Computed values

When V<sub>In</sub> in c-diindium trioxide (charge +1, spin 1, on the In site with 6 O at a mean 2.19 Å, about C1 symmetry, nucleus: O with 3 In at 2.17 to 2.29 Å, with the most spin) is calculated with HSE06 (remark: a lower, rearranged state exists; the state is in doubt), the isotropic part of the ¹⁷O hyperfine tensor is -24.0 MHz, the A<sub>dip</sub>(¹⁷O) (A∥ = A<sub>iso</sub> + 2A_dip) is -65.3 MHz, the ¹⁷O NQCC is -14.5 MHz, the η<sub>Q</sub> is 0.19, the Voronoi atomic spin population ρ is 0.910 electrons and the s-orbital spin population in the atom's PAW sphere is 0.013 electrons.

We ran HSE06 on the N<sub>O</sub>–N<sub>O</sub> pair in monoclinic hafnium(IV) oxide in P2<sub>1</sub>/c, no. 14 (charge -1, spin 1/2, on the O site with 4 Hf at a mean 2.20 Å and the O site with 4 Hf at a mean 2.20 Å, about Ci symmetry, nucleus: O with 3 Hf at 2.03 to 2.11 Å, 2.94 Å from the atom with the most spin, mean of 2 alike) (remark: this charge is never the stable one) and found that its isotropic part of the ¹⁷O hyperfine tensor is -2.72 MHz, its A<sub>dip</sub>(¹⁷O) (A∥ = A<sub>iso</sub> + 2A_dip) is -1.12 MHz, its ¹⁷O NQCC is -0.75 MHz, its η<sub>Q</sub> is 0.74, its Voronoi atomic spin population ρ is 0.005 electrons and its spin-up minus spin-down p occupation in the atom's PAW sphere is 0.005 electrons.

When Cu<sub>Zr</sub> in m-zirconium(IV) oxide (charge +2, spin 3/2, about C1 symmetry, nucleus: O with 2 Zr at 2.08 to 2.11 Å and 1 O at 2.28 Å, 2.73 Å from the atom with the most spin) is calculated with r2SCAN on HSE06 geometries (remark: a lower, rearranged state exists; the ground state is unsure; in a test radical the isotropic part was over 25% off the all-electron value), the isotropic part of the ¹⁷O hyperfine tensor is -28.9 MHz and the A<sub>dip</sub>(¹⁷O) (A∥ = A<sub>iso</sub> + 2A_dip) is -35.4 MHz.

When Hf<sub>Al</sub> in alpha-aluminum(III) oxide in R-3c, no. 167 (charge 0, spin 1/2, about C3 symmetry, nucleus: O with 3 Al at 1.84 to 2.00 Å and 1 Hf at 2.17 Å, 2.17 Å from the atom with the most spin, mean of 3 alike) is calculated with r2SCAN on HSE06 geometries (remark: in a test radical the isotropic part was over 25% off the all-electron value), the isotropic part of the ¹⁷O hyperfine tensor is -17.9 MHz and the A<sub>dip</sub>(¹⁷O) (A∥ = A<sub>iso</sub> + 2A_dip) is -2.63 MHz.

We ran DD-PBE0 on HSE06 geometries on the O<sub>i</sub>–O<sub>i</sub> pair in hafnium zirconate (HfZrO<sub>4</sub>) in Pc, no. 7 (polar orthorhombic phase, Hf and Zr in alternate (001) planes, charge -1, spin 1/2, about C1 symmetry, nucleus: O with 1 O at 1.43 Å, 2 Zr at 2.09 to 2.14 Å and 1 Hf at 2.69 Å, part of the defect, 3.09 Å from the atom with the most spin) (remark: this charge is never the stable one) and found that its isotropic part of the ¹⁷O hyperfine tensor is 0.09 MHz, its A<sub>dip</sub>(¹⁷O) (A∥ = A<sub>iso</sub> + 2A_dip) is -0.35 MHz, its ¹⁷O NQCC is -17.5 MHz and its Voronoi atomic spin population ρ is 0.000 electrons.

We ran DD-PBE0 on HSE06 geometries on the O<sub>i</sub>–Sn<sub>Si</sub> pair in quartz (silicon(IV) oxide) in P3<sub>2</sub>21, no. 154 (charge +2, spin 1, about C1 symmetry, nucleus: O with 2 Si at 1.61 to 1.62 Å, 2.59 Å from the atom with the most spin) and found that its isotropic part of the ¹⁷O hyperfine tensor is -0.77 MHz, its A<sub>dip</sub>(¹⁷O) (A∥ = A<sub>iso</sub> + 2A_dip) is -0.96 MHz, its ¹⁷O NQCC is -5.57 MHz and its Voronoi atomic spin population ρ is 0.006 electrons.

We ran r2SCAN on HSE06 geometries on H<sub>i</sub> in hafnium(IV) silicate (HfSiO<sub>4</sub>) in I4<sub>1</sub>/amd, no. 141 (charge 0, spin 1/2, about C2 symmetry, nucleus: O with 1 Si at 1.64 Å and 2 Hf at 2.12 to 2.29 Å, 1.92 Å from the atom with the most spin, mean of 2 alike) (remark: this charge is never the stable one; in a test radical the isotropic part was over 25% off the all-electron value) and found that its isotropic part of the ¹⁷O hyperfine tensor is -57.7 MHz and its A<sub>dip</sub>(¹⁷O) (A∥ = A<sub>iso</sub> + 2A_dip) is -20.5 MHz.

When vanadium at the Zn position in wurtzite zinc monoxide (charge +2, spin 1/2, about Cs symmetry, nucleus: O with 4 Zn at 1.95 to 1.99 Å, 3.79 Å from the atom with the most spin, mean of 2 alike) is calculated with DD-PBE0 on HSE06 geometries, the isotropic part of the ¹⁷O hyperfine tensor is -0.83 MHz, the A<sub>dip</sub>(¹⁷O) (A∥ = A<sub>iso</sub> + 2A_dip) is -0.27 MHz, the ¹⁷O NQCC is 0.36 MHz and the Voronoi atomic spin population ρ is 0.001 electrons.

We ran DD-PBE0 on HSE06 geometries on the H<sub>i</sub>–B<sub>Si</sub> pair in sinoite (disilicon dinitride oxide) (charge -1, spin 1/2, about C1 symmetry, nucleus: O with 2 Si at 1.62 Å, 2.49 Å from the atom with the most spin) (remark: this charge is never the stable one) and found that its isotropic part of the ¹⁷O hyperfine tensor is -13.7 MHz, its A<sub>dip</sub>(¹⁷O) (A∥ = A<sub>iso</sub> + 2A_dip) is -3.11 MHz, its ¹⁷O NQCC is -5.46 MHz and its Voronoi atomic spin population ρ is 0.018 electrons.

We ran DD-PBE0 on HSE06 geometries on V<sub>O</sub> in rutile (titanium(IV) oxide) (charge 0, spin 1, about C1 symmetry, nucleus: O with 3 Ti at 1.88 to 1.98 Å, 5.8 Å from the atom with the most spin) and found that its isotropic part of the ¹⁷O hyperfine tensor is 3.06 MHz, its A<sub>dip</sub>(¹⁷O) (A∥ = A<sub>iso</sub> + 2A_dip) is -1.53 MHz and its Voronoi atomic spin population ρ is 0.016 electrons.

We ran DD-PBE0 on HSE06 geometries on Fe on Ga's site in InGaZnO4 in P2/m (Ga and Zn ordered in rows, charge 0, spin 5/2, about Cs symmetry, nucleus: O with 1 Fe at 1.97 Å and 3 In at 2.20 to 2.23 Å, 1.97 Å from the atom with the most spin) and found that its isotropic part of the ¹⁷O hyperfine tensor is -12.7 MHz, its A<sub>dip</sub>(¹⁷O) (A∥ = A<sub>iso</sub> + 2A_dip) is -2.28 MHz, its ¹⁷O NQCC is -0.55 MHz and its Voronoi atomic spin population ρ is 0.125 electrons.

We ran DD-PBE0 on HSE06 geometries on V<sub>Y</sub> in cubic yttrium sesquioxide in Ia-3, no. 206 (charge 0, spin 1/2, on the Y site with 6 O at a mean 2.28 Å, about C2 symmetry, nucleus: O with 4 Y at 2.29 to 2.31 Å, 2.87 Å from the atom with the most spin, mean of 2 alike) and found that its isotropic part of the ¹⁷O hyperfine tensor is -3.26 MHz, its A<sub>dip</sub>(¹⁷O) (A∥ = A<sub>iso</sub> + 2A_dip) is -2.99 MHz, its ¹⁷O NQCC is 0.92 MHz and its Voronoi atomic spin population ρ is 0.016 electrons.

We ran DD-PBE0 on HSE06 geometries on the O<sub>i</sub>–C<sub>N</sub> pair in β-trisilicon tetranitride (charge 0, spin 1/2, on the N site with 3 Si at a mean 1.74 Å, about Cs symmetry, nucleus: O with 1 C at 1.37 Å, part of the defect and with the most spin) and found that its isotropic part of the ¹⁷O hyperfine tensor is -42.2 MHz, its A<sub>dip</sub>(¹⁷O) (A∥ = A<sub>iso</sub> + 2A_dip) is -109 MHz, its ¹⁷O NQCC is 13.1 MHz and its Voronoi atomic spin population ρ is 0.673 electrons.